Q: What does DFT-PBEsol give for the monoclinic Pd8Cu3(001) surface [#12] (9.4-Å-thick slab)?
A: The density of states within about 0.2 eV of the Fermi level is 1.436 states/eV per atom.

Task: estimate the vdW-DF3-opt2 result for a neutral Ti-on-Mo antisite (next to 6 Mo and 2 Ti) in TiMo3 [Cmmm] (36-atom cell) (remark: doubtful: the average over energy may be far from the value at the Fermi level itself, and can even change the other way).
Answer: density of states within about 0.4 eV of the Fermi level 0.908 states/eV per atom

Task: estimate the DFT-PBEsol result for LiNbRhIn [F-43m] (remark: doubtful).
Answer: mean electron effective mass 0.30 m_e

Task: estimate the DFT-HSE06 result for a Hg-on-In substitution (10-fold site) in hexagonal Zn2In3 [#194] (sublattice concentration 1/18) (remark: doubtful).
Answer: substitution energy 0.1 eV

Q: What does DFT-PBEsol give for the monoclinic Ni5Ge(100) surface [#12] (7.4-Å-thick slab)?
A: The calculated band gap is 0.0 eV.

Task: estimate the DFT-HSE06 result for tetragonal K2InGaTe4 [#82] (remark: doubtful: the cell and its end members may not have kept one structure).
Answer: energy of mixing from KGaTe2 and KInTe2 in the I-42d structure 1.091 meV/atom

Task: estimate the rVV10 result for orthorhombic CsAgF3 [#65].
Answer: density of states within about 0.4 eV of the Fermi level 0.270 states/eV per atom

Q: What does DFT-r2SCAN give for orthorhombic Mo10B5C [#22] (far configuration)?
A: The shortest distance between the two C atoms is 5.843 Å.

Task: estimate the DFT-r2SCAN result for a Ti-on-Zr substitution (site 2 of 2) in trigonal Hf2Zr3CrN6 [#164] (sublattice concentration 1/9).
Answer: density of states within about 0.4 eV of the Fermi level 0.289 states/eV per atom, spin polarisation near the Fermi level -16.47 %, net spin moment of the cell 5.551 μB and largest spin moment on one atom 2.209 μB

Q: What does PET-OMat-S (machine-learned potential) give for monoclinic MnCrCo2Ge2 [#12]?
A: The energy of mixing from MnCoGe and CrCoGe in the P63/mmc structure is 1.391 meV/atom.

Task: estimate the BEEF-vdW result for monoclinic Sc7SnGeTe2 [#8].
Answer: density of states within about 0.4 eV of the Fermi level 1.094 states/eV per atom

Q: What does PBEsol+D3(BJ) give for tetragonal LaCu2GaSn [#129] (remark: doubtful)?
A: The density of states within about 0.2 eV of the Fermi level is 0.454 states/eV per atom.

Q: What does MACE-MPA-0 (machine-learned potential) give for tetragonal Rh3CuGa4 [#139] (remark: doubtful: it relaxed to a cell whose proportions differ from the given one's by over 8%)?
A: The elastic constant C44 is 52.22 GPa, the Poisson's ratio (Hill average) is 0.401, the longitudinal speed of sound in a polycrystal is 4.555 km/s, the transverse speed of sound in a polycrystal is 1.854 km/s and the elastic Debye temperature is 259.7 K.

Q: What does WC give for monoclinic BaCoSeSO8 [#8] (remark: doubtful: it includes the strain energy of another functional's geometry)?
A: The formation energy is -1.4 eV/atom.

Task: estimate the DFT-PBEsol result for the rhombohedral LaOH(11-20) surface [#166] (6.0-Å-thick slab).
Answer: electron affinity 1.3 eV

Q: What does DFT-PBEsol give for rhombohedral GaAl3BAs5 [#160]?
A: The lowest optical phonon at the zone centre (negative if imaginary) is 47.50 cm⁻¹.

Task: estimate the vdW-DF2 result for the orthorhombic ordered Cd0.75Hg0.25Se(110) surface [#31] (11.3-Å-thick slab) (remark: doubtful: it includes the strain energy of another functional's geometry).
Answer: surface energy 0.3 J/m2

Q: What does DFT-PBEsol give for the hexagonal Ti2Al(10-10) surface [#189] (8.7-Å-thick slab)?
A: The density of states within about 0.2 eV of the Fermi level is 0.953 states/eV per atom.

Q: What does rMS-RPBEl give for a Si-on-Al substitution (site 1 of 3) in orthorhombic TiAl2 [#65] (sublattice concentration 1/24)?
A: The density of states within about 0.4 eV of the Fermi level is 0.446 states/eV per atom.

Task: estimate the DFT-PBEsol result for tetragonal Zr5C2N3 [#139].
Answer: bulk modulus 256 GPa

Q: What does DFT-r2SCAN give for the MoSi2-type Ti2Pd(101) surface [#139] (8.8-Å-thick slab)?
A: The mean distance to the nearest neighbour is 2.667 Å, the distance between the film's outermost nuclei is 7.593 Å and the shortest distance between two atoms is 2.651 Å.

Task: estimate the DFT-r2SCAN result for the rhombohedral Ti2TaNbC3(11-20) surface [#160] (4.6-Å-thick slab).
Answer: surface energy 3.4 J/m2

Q: What does DFT-HSE06 give for the hexagonal ScZnIn(10-10) surface [#189] (13.1-Å-thick slab) (remark: doubtful: it includes the strain energy of another functional's geometry)?
A: The surface energy is 1.1 J/m2.

Q: What does DFT-HSE06 give for a slab model of the (110) surface of Mg3PdZn (approximately 9 Å thick, indexed in the ordered unit cell, with In on the outermost Mg sites)?
A: The work function is 4.1 eV.